First-principles data

| formula | space group | theory | result |
|---|---|---|---|
| parageorgbokiite (Cu5O2(SeO3)2Cl2) | - | r2SCAN | m*_DOS (electrons) 7.8 m0; Nc at 300 K 5.5e+20 per cm³; energy of the next same-spin conduction band above the lowest conduction band 0.01 eV; mh* 15 m0; mdh* 10 m0; effective density of states at the valence band edge at 300 K 8e+20 per cm³ |
| trigonal CsHgBr3 | P3121 | r2SCAN+rVV10 | Cs 5p orbital occupancy per atom 6.0; centre of gravity of the occupied Cs 5p states with respect to the top of the valence band -6.94 eV; Hg 5d orbital occupancy per atom 9.9; centre of gravity of the occupied Hg 5d states with respect to the top of the valence band -5.84 eV; Br 4p orbital occupancy per atom 5.6; centre of gravity of the occupied Br 4p states with respect to the top of the valence band -1.46 eV |
| GdAlCl6 | C2 | r2SCAN+rVV10 | effective hole mass along a direction tilted 18° from the normal to the a–b plane 1.4 m0; hole effective mass at 18° from the a axis 7.4 m0; hole effective mass along b 15 m0 |
| monoclinic BaMn(PO4)2 | C2/m | r2SCAN+U | elastic constant C44 50.2 GPa; elastic constant C55 44.3 GPa; elastic constant C66 56.0 GPa; elastic constant C15 -20.5 GPa; elastic constant C25 -14.1 GPa; elastic constant C35 -15.0 GPa |